First-principles data

Mo thermal ALD on Mo(321) (precursor: Mo(C5H5)(CO)2(NO), reactant: NH3), doses: 10 Pa for 2 s then 100 Pa for 10 s, with 5 s purges; a mean-field microkinetic model on rev-vdW-DF2 (worse than guessing on published processes) (remark: this model missed its lab check; every site acts as a step edge in the model; the model has no sink for the precursor's carbon, so any that stays limits growth; saturation is unsure, as dense layers rebuild the surface; no growth of Mo, with solid C favoured; that may be false, as this functional puts deposition too far uphill; not yet steady); net Mo deposition per ALD cycle at 100 °C: 0.00 atoms/nm²